formula	space group	functional	mean atomic volume [Å³/atom]
K2PbCl4	C2/m	DFT (r2SCAN)	31.3